First-principles data

orthorhombic Zr3GeN (space group Cmcm), substitutional molybdenum on the zirconium site (Mo_Zr) (14-fold site), 1 in 18 | mBEEF | density of states within about 0.4 eV of the Fermi energy 0.434 states/eV per atom
Hf2Zr2GaSi (space group C2) | PBEsol | longitudinal wave velocity of the polycrystalline aggregate 5.048 km/s | aggregate shear-wave velocity V_S 2.934 km/s | Debye characteristic temperature from elastic data 363.3 K
geikielite (magnesium titanium trioxide), substitutional indium on the titanium site (In_Ti), 1 in 8 | DD-RSH-CAM | calculated largest energy gap near the Fermi level 5.100 eV | calculated energy separation between the highest filled and lowest empty states 0.000 eV | M_tot per cell 1 μ_B | largest local magnetic moment (spin contribution) 0.260 μ_B; vs lab value: undoped MgTiO3 (R-3): band gap = 3.7 eV (298 K)
orthorhombic KSmF4 (space group Pnma) | OFR2 | magnetic moment per atom 0.83 Bohr magnetons per atom
orthorhombic CaAgAu3P2 (space group Amm2) | PBEsol | ΔE_f -0.35 eV/atom
rhombohedral Zn3Ga2Se6 (space group R3), neutral vacancy on the gallium sublattice (V_Ga) (site 2 of 2), 44-atom cell, from the pure elements | LDA (remark: doubtful: it includes the strain energy of another functional's geometry) | E_f 4.43 eV
KNa4I5 (space group Immm) | PET-OMat-S (machine-learned potential) | ΔE_f -1.41 eV/atom
orthorhombic AlInGe2O7 (space group Imma) | LDA | calculated band gap E_g 1.88 eV
trigonal HfZr2SSe5 (space group P3m1), substitutional arsenic on the selenium site (As_Se) (site 3 of 5), 1 in 20 | HSE06+D3(BJ) (remark: doubtful: it includes the strain energy of another functional's geometry) | substitutional energy 2.48 eV
trigonal Au2AgInSb (space group P3m1), neutral antimony-on-indium antisite (Sb_In), 30-atom cell, from the pure elements | AM05 (remark: doubtful: it includes the strain energy of another functional's geometry) | E_f 0.35 eV
tetragonal CoNi2Zn (100) surface (space group I4/mmm), 3.5 Å film | HSE12 | calculated band gap E_g 0.00 eV
tetragonal barium titanium oxide, neutral vacancy on the oxygen sublattice (V_O) (next to 2 Ti), 30-atom cell, from the pure elements | r2SCAN+rVV10 (remark: doubtful: it includes the strain energy of another functional's geometry) | E_f 6.10 eV
orthorhombic Tl2Cu2GeTe4 (space group Fmm2) | MACE-MPA-0 (machine-learned potential) | shear modulus (VRH average) 9.57 GPa | Young's modulus (Voigt–Reuss–Hill average) 25.54 GPa | ν_VRH 0.335 | longitudinal wave velocity of the polycrystalline aggregate 2.346 km/s | aggregate shear-wave velocity V_S 1.170 km/s | Debye characteristic temperature from elastic data 126.4 K
monoclinic NaTaOCl4 (space group C2/m), atomically thin sheet, 1 layer | LDA | conduction band minimum below the vacuum level 5.22 eV
CrAs2 (space group Cmc21), (100) surface, 9.1 Å film | PET-OMat-S (machine-learned potential) | specific surface energy 1.21 J m-2
monoclinic ZnGa4Al5 (space group P2/m) | PBEsol | ΔE_f 0.02 eV/atom